DFT results

According to r2SCAN, Mg2FeRh3 in P4/mmm has a d ln μ/d ln V of the magnetic moment μ of 0.36 and a B of 148 GPa.
At the r2SCAN level, Nb2MoB6 in P6/mmm shows a d ln μ/d ln V of the magnetic moment μ of 4.04 and a B of 296 GPa.
According to r2SCAN, Hf6Co23 in Fm-3m has a d ln μ/d ln V of the magnetic moment μ of 1.02 and a B of 182 GPa.
At the r2SCAN level, L12 Mn3Rh in Pm-3m shows a d ln μ/d ln V of the magnetic moment μ of 0.62 and a B of 125 GPa.
At the r2SCAN level, TiMnCo2Ir2In2 in P-4m2 shows a d ln μ/d ln V of the magnetic moment μ of 0.98 and a B of 173 GPa.
At the r2SCAN level, Ti5In2Sn in I4/mmm shows a d ln μ/d ln V of the magnetic moment μ of 3.42 and a B of 105 GPa.
According to r2SCAN, Ba4SnSb in I41/amd has a d ln μ/d ln V of the magnetic moment μ of 0.12 and a B of 23.4 GPa.
According to r2SCAN, Fe3Pt3Cu2 in Immm has a d ln μ/d ln V of the magnetic moment μ of 0.35 and a B of 201 GPa.
According to r2SCAN, GdNiGa4 in Cmcm has a d ln μ/d ln V of the magnetic moment μ of 0.05 and a B of 95.0 GPa.
At the r²SCAN+U level, In2VF4 in Pbam shows a d ln μ/d ln V of the magnetic moment μ of 0.06 and a B of 14.4 GPa.
According to r2SCAN, Ni2NbAl in P63/mmc has a d ln μ/d ln V of the magnetic moment μ of 0.94 and a B of 195 GPa.
At the r2SCAN level, Ag6IrF12 in R-3 shows a d ln μ/d ln V of the magnetic moment μ of 0.00 and a B of 55.1 GPa.